At the B2GP-PLYP-D3(BJ)//ωB97X-D3(BJ) level, the gas-phase ion-pair formation e⁻ + FeBr(CO)3 → Fe(CO)3⁺ + Br⁻ + e⁻ (remark: not checked against measurements; a ground state's spin is unsure) shows a thermochemical threshold energy at 0 K of 7.17 eV.
At the HSE06 on r²SCAN geometries level, an O atom (bonded to 3 In and 1 Ga at 1.86 to 2.31 Å) in amorphous InGaZnO4 (cooled at 3 K/ps) (defect-free, quenched sample 1) (remark: such values missed their lab check; a learned potential made the glass) shows a quadrupole coupling C_Q of ¹⁷O of -1.97 MHz.
At the PBE0-D3(BJ)//ωB97X-D3(BJ) level, the reaction TiF4(CO)(g) → TiF4(g) + CO(g) (remark: not checked against measurements) shows a bond dissociation energy at 0 K of 0.13 eV.
At the r²SCAN ΔSCF on r²SCAN+rVV10 geometries level, a surface Ta atom (bonded to 6 N; 1.2 Å below the surface's top heavy atom; one of 12 alike) of θ-TaN(0001), with a full layer of NH in the places of the next N (remark: its lab check passed, but had no case like this; an idealized termination; the slab is probably too thin, so it may be 0.4 eV off; its calibration, in a metal, may not carry over) shows a core-level Ta 4f7/2 binding energy (from the Fermi level, calibrated to one measured line) of 22.22 eV.
According to PW6B95-D3(BJ)//ωB97X-D3(BJ), the gas-phase oxidative addition Ir(acac)(cod) + NH3 → IrH(acac)(NH2)(cod) (acac: acetylacetonate, cod: 1,5-cyclooctadiene) (remark: the same calculation in ωB97M-V missed its lab check on activation energies) has an activation enthalpy at 298 K (from separated reactants, singlet path) of 146.0 kJ/mol.
At the scalar-relativistic LDA level, an isolated pair of neutral Fe and Pb atoms (lowest electronic state found, classical scattering by the repulsive part of the potential, by centre-of-mass energy) (remark: not checked against measurements) shows a momentum-transfer cross section (at 100 eV) of 4.71 Å², a momentum-transfer cross section (at 300 eV) of 2.99 Å², a momentum-transfer cross section (at 1000 eV) of 1.66 Å² and a momentum-transfer cross section (at 3000 eV) of 0.916 Å².
At the r²SCAN-D4//ωB97X-D3(BJ) level, the gas-phase ion-pair formation e⁻ + MoCp2(OH) → MoCp2⁺ + OH⁻ + e⁻ (remark: not checked against measurements) shows a thermochemical threshold energy at 0 K of 7.41 eV.
At the r²SCAN+rVV10 level, methanesulfonic acid adsorbed on amorphous Al2O3 with 7.2 OH per nm² (1.11 nm² cell) (remark: not checked against measurements; one patch of a glass that a learned potential made; the slab has a lower form) shows a molecular adsorption energy (negative if bound) of -1.47 eV.
According to r²SCAN on r²SCAN+rVV10 geometries, a freestanding ZrO2 membrane with (111) faces and 5 cation layers, derived from the polar oIII polymorph (Pca2_1) (c as the polar axis, uptake of 4 H2O per surface plus transfer of 1 H⁺ from the positive to the negative surface, cell area 46 Å²) (remark: not checked against measurements; some molecules are loosely bound and turn easily; sensitive to the arrangement of H) has a vacuum level at the polarization's positive face minus that at its negative face of 0.83 eV.
At the r²SCAN+rVV10 level, the polar Pca2₁ phase of ZrO2 with 6.25 cat.% Sb and compensating vacancies on 1.56% of O sites (fully relaxed, one Zr30Sb2O63 special quasirandom structure (SQS), single-domain, x_1 along the long axis and x_3 along P, with P referenced to fluorite) (remark: not checked against measurements) shows an elastic constant C11 of 345 GPa, an elastic constant C22 of 349 GPa, an elastic constant C33 of 344 GPa, an elastic constant C23 of 115 GPa, an elastic constant C13 of 104 GPa and an elastic constant C12 of 137 GPa.
According to r²SCAN, a (41-53) twin boundary in MoP with the WC structure (remark: not checked against measurements) has a work of separation of 2.68 J/m².
At the transition-state theory on r²SCAN+rVV10 level, the reaction O-H* + Ru(tmm)(CO)3 → O-Ru(CO)3(tmm·H)* (Ru(tmm)(CO)3 = tricarbonyl(trimethylenemethane)ruthenium) at a full inhibitor layer of ethanol (bound by EtOH + OH* → C2H5O* + H2O; 4.1 per nm²), less one molecule per cell, on amorphous TiO2 with 4.1 OH per nm² (1.46 nm² cell, gas at 10 Pa) (remark: not checked against measurements; one patch of a glass that a learned potential made; with estimated vibrations) shows a Arrhenius activation energy of the reaction from the adsorbed state (250 °C) of 1.31 eV, a log10 of the prefactor of the reaction from the adsorbed state in s⁻¹ (250 °C) of 12.6, a log10 of the rate constant of the reaction from the adsorbed state in s⁻¹ (250 °C) of -0.1, a log10 of the reverse rate constant in s⁻¹ (250 °C) of 2.4 and a log10 of the forward rate per site in s⁻¹, ignoring the reverse reaction (250 °C) of -8.5.
According to ωB97X-D3(BJ), gaseous PtH(SiH3)(CH3)2 (remark: a species has a lower, rearranged form) has a dipole moment of 0.50 D.
At the ωB97M(2)//PBE0-D3(BJ) level, the gas-phase reaction NbF5 + H2 → NbHF4 + HF (remark: not checked against measurements) shows a reaction enthalpy at 298 K of 155.7 kJ/mol.
According to PBEsol on r²SCAN geometries, an extra Ru atom in amorphous TiSi (relaxed from the largest voids, mean over sites) (remark: not checked against measurements; a learned potential made the glass) has a solution energy (against bulk Ru) of -0.97 eV.
According to PBEsol ΔSCF on r²SCAN+rVV10 geometries, a surface Hf atom (bonded to 6 O, and to C of the adsorbate; 1.5 Å below the adsorbate-free surface's top heavy atom) beside intact adsorbed 1,3-dimethylimidazol-2-ylidene on hydroxylated (-111) face of monoclinic-phase HfO2 bearing 2.3 terminal and 2.3 bridging OH groups per square nanometer (0.76 nm⁻² coverage) (remark: its lab check passed, but had no case like this; its calibration, in a metal, may not carry over; less sure for a transition metal in a compound) has a core-level Hf 4f7/2 binding energy (from the vacuum level of the adsorbate-free surface, calibrated to one measured line) of 21.07 eV.